Simulation summary

At the the learned potential PET-MAD level, RbK4AlO4 (Pmmn) shows an E(lowest other structure found) − E(crystal) with both relaxed by an MLIP alone of -33 meV per atom. According to the learned potential PET-OMATPES, Ba3RhO5 (P4/mmm) has an E(lowest other structure found) − E(crystal) with both relaxed by an MLIP alone of 10 meV per atom.